According to MACE-MPA-0 (machine-learned potential), AlVC2 (space group P63mc) (remark: without LO-TO splitting) has a highest optical phonon frequency at Γ of 654 cm^-1.

According to PET-OMat-S (machine-learned potential), orthorhombic Ge1 Si3 Ti2 V2 (space group Fmm2) has an enthalpy of formation of -0.38 eV/atom.

According to PBE, neutral V_N (site 2 of 6) in monoclinic Al1 Ga5 N6 (space group Cm) (24-atom simulation cell) (remark: doubtful) has a cell spin magnetic moment of 0.291 μB and a highest spin magnetic moment among all atomic sites of 0.014 μB.

According to PBEsol, N_O (site 1 of 4) in monoclinic ordered Mg0.25Zn0.75O (space group Cm) (-2.4% (11-20) epitaxial strain, dopant fraction 1/16) has a substitution energy of 5.68 eV.

At the r2SCAN level, tetragonal Mg1 Nb1 O6 Ta1(100) surface (space group P-421m) (7.1 Å thick) shows an average nearest-neighbour interatomic distance of 1.907 angstrom, a film thickness (nucleus to nucleus) of 6.785 angstrom and a shortest interatomic contact of 1.792 angstrom.

According to rev-vdW-DF2, an isolated sheet of orthorhombic I2 Pb1 (space group Cmce) (4-layer slab) has an average nearest-neighbour interatomic distance of 3.245 angstrom, a thickness d from the bottommost to the topmost atom of 25.52 angstrom and an average layer spacing d_avg of 7.236 angstrom.

At the optB88-vdW level, the (010) surface of Ti2HfCN2 (space group Imm2) (8.7 Å film) shows an electronic density of states near the Fermi level (within about 0.2 eV) of 0.312 states/eV per atom.

According to PBE, an isolated sheet of H1 Si4 (fluorine replacing the outermost hydrogen) has a calculated energy gap of 0.84 eV.